At the r²SCAN+U+rVV10 level, K2CdVCl6 in Fm-3m shows an electron effective mass for density of states calculations of 0.71 mₑ, an effective DOS N_c (T = 300 K) of 1.5e+19 cm⁻³, an energy of the next same-spin conduction band above the lowest conduction band of 0.22 eV, an effective mass of holes of 4.6 mₑ, a valence-band density-of-states effective mass of 5.2 mₑ and a N_v at 300 K of 3e+20 cm⁻³.

At the r²SCAN level, LaCu2ScO2Se2 in P4mm shows an electron effective mass for density of states calculations of 1.2 mₑ, an effective DOS N_c (T = 300 K) of 3.2e+19 cm⁻³, an energy distance from the lowest conduction band to the next of 0.93 eV, an effective mass of holes of 0.81 mₑ, a valence-band density-of-states effective mass of 2.2 mₑ and a N_v at 300 K of 8.4e+19 cm⁻³.

According to r²SCAN+rVV10, ordered RbYSe0.5S1.5 in P3m1 has an electron effective mass for density of states calculations of 1.4 mₑ, an effective DOS N_c (T = 300 K) of 4e+19 cm⁻³, an energy distance from the lowest conduction band to the next of 0.23 eV, an effective mass of holes of 0.98 mₑ, a valence-band density-of-states effective mass of 2.3 mₑ and a N_v at 300 K of 8.9e+19 cm⁻³.

According to r²SCAN+U, Ra2MoF8 in C2/m has an electron effective mass for density of states calculations of 25 mₑ, an effective DOS N_c (T = 300 K) of 3.2e+21 cm⁻³, an energy of the next same-spin conduction band above the lowest conduction band of 2.86 eV, a spin splitting between the conduction band edges of 1.13 eV, an effective mass of holes of 21 mₑ and a valence-band density-of-states effective mass of 12 mₑ.

At the r²SCAN+rVV10 level, C11H10O2 in P-1 shows an electron effective mass for density of states calculations of 11 mₑ, an effective DOS N_c (T = 300 K) of 8.8e+20 cm⁻³, an energy distance from the lowest conduction band to the next of 0.08 eV, an effective mass of holes of 6.2 mₑ, a valence-band density-of-states effective mass of 11 mₑ and a N_v at 300 K of 9.3e+20 cm⁻³.

According to r²SCAN+U+rVV10, VF4 in C2/m has an electron effective mass for density of states calculations of 20 mₑ, an effective DOS N_c (T = 300 K) of 2.2e+21 cm⁻³, an energy of the next same-spin conduction band above the lowest conduction band of 0.00 eV, a spin splitting between the conduction band edges of 0.72 eV, an effective mass of holes of 8.3 mₑ and a valence-band density-of-states effective mass of 19 mₑ.

At the r²SCAN+U level, MgMn2(PO4)2 in C2 shows an electron effective mass for density of states calculations of 0.32 mₑ, an effective DOS N_c (T = 300 K) of 4.6e+18 cm⁻³, an energy of the next same-spin conduction band above the lowest conduction band of 1.13 eV, a spin splitting between the conduction band edges of 0.22 eV, an effective mass of holes of 2.2 mₑ and a valence-band density-of-states effective mass of 3.1 mₑ.

At the r²SCAN level, Li4ZnH6 in Cc shows an electron effective mass for density of states calculations of 4.0 mₑ, an effective DOS N_c (T = 300 K) of 2e+20 cm⁻³, an energy distance from the lowest conduction band to the next of 0.01 eV, an effective mass of holes of 1.7 mₑ, a valence-band density-of-states effective mass of 5.3 mₑ and a N_v at 300 K of 3.1e+20 cm⁻³.

At the r²SCAN level, Rb2Pu3TiO12 in R-3m shows an electron effective mass for density of states calculations of 21 mₑ, an effective DOS N_c (T = 300 K) of 2.4e+21 cm⁻³, an energy of the next same-spin conduction band above the lowest conduction band of 0.00 eV, an effective mass of holes of 3.7 mₑ, a valence-band density-of-states effective mass of 6.2 mₑ and a N_v at 300 K of 3.9e+20 cm⁻³.

According to r²SCAN+U, Na3Li3CoCl8 in R-3m has an electron effective mass for density of states calculations of 19 mₑ, an effective DOS N_c (T = 300 K) of 2.1e+21 cm⁻³, an energy of the next same-spin conduction band above the lowest conduction band of 0.60 eV, an effective mass of holes of 3.0 mₑ, a valence-band density-of-states effective mass of 3.9 mₑ and a N_v at 300 K of 1.9e+20 cm⁻³.

According to r²SCAN, CuNb13O33 in C2/m has an electron effective mass for density of states calculations of 1.7 mₑ, an effective DOS N_c (T = 300 K) of 5.4e+19 cm⁻³, an energy distance from the lowest conduction band to the next of 0.13 eV, an effective mass of holes of 5.2 mₑ, a valence-band density-of-states effective mass of 5.2 mₑ and a N_v at 300 K of 2.9e+20 cm⁻³.

According to r²SCAN, Co2MnS4 in Fd-3m has an electron effective mass for density of states calculations of 4.0 mₑ, an effective DOS N_c (T = 300 K) of 2e+20 cm⁻³, an energy of the next same-spin conduction band above the lowest conduction band of 0.01 eV, an effective mass of holes of 4.2 mₑ, a valence-band density-of-states effective mass of 24 mₑ and a N_v at 300 K of 3e+21 cm⁻³.